BiPSe3 (space group R3m, #160), at 3 GPa | HSE06+D3(BJ) | calculated smallest direct gap: 0.488 eV
Ca2SbBr (space group P4/mmm, #123) | MACE-MPA-0 (machine-learned potential) (remark: without LO-TO splitting) | highest zone-center phonon: 185 cm⁻¹